Calculated properties

Crystal  Case  Functional  Remark  Quadrupole coupling C_Q of ⁷¹Ga [MHz]  Field-gradient asymmetry η
low-density a-InGaZnO₄ (ρ = 4.75 g/cm³)  Ga atom (with a share of the trapped electrons; neighbours O at 1.85, 1.87 and 1.92 Å; nearest metal In at 2.78 Å; 1.47 Å from the defect) at an O vacancy (charge 0; the missing O was bonded to 1 In, 1 Ga and 1 Zn; nearest metals Ga at 1.5 Å, In at 1.9 Å, Zn at 2.2 Å, Ga at 3.3 Å and Ga at 3.4 Å)  LAK on r2SCAN geometries  such values missed their lab check; a learned potential made the glass  -12.7  0.78